First-principles data

PdRb2F5 (P4/mmm, #123), -2.4% (100) biaxial strain
functional: DFT (PBEsol)
remark: doubtful: the average over energy may be far from the value at the Fermi level itself, and can even change the other way
DOS near EF (about ±0.2 eV): 0.068 states/eV per atom

Ca2SSe (R-3m, #166), -0.75% (0001) biaxial strain
functional: DFT (PBEsol)
remark: without LO-TO splitting
highest optical phonon frequency at Γ: 269 1/cm

MnAlSi (I4mm)
functional: HSE06 hybrid DFT
volume: 11.7 Å³/atom

CoZrMg (Cmcm, #63), pressurized to 6 GPa
functional: vdW-DF3-opt1
calculated bandgap energy: 0.00 eV

CsNaMgSe2 (I-4m2)
functional: DFT (PBEsol)
total (electronic + ionic) dielectric constant: 10.6

Cs2PoBrCl5 (I4mm, #107), +2% (100) biaxial strain
functional: r2SCAN meta-GGA
remark: without LO-TO splitting
highest optical phonon frequency at Γ: 274 1/cm

In2AlP2As (I-4m2), +1.6% biaxial strain in the (001) plane, other dimensions held
functional: r2SCAN meta-GGA
minimum optical phonon frequency ω_min at the Γ point (imaginary modes negative): 61.42 1/cm

Ba2LaPt3Sn3 (R32)
functional: rev-vdW-DF2
volume: 27.4 Å³/atom